Computed values

Task: estimate the DFT-r2SCAN result for ZnBeS2 in R3m.
Answer: volume 17.0 Å³/atom

Task: estimate the DFT-r2SCAN result for hexagonal YGaO3 in P63cm.
Answer: magnetic moment 0.00 μB/atom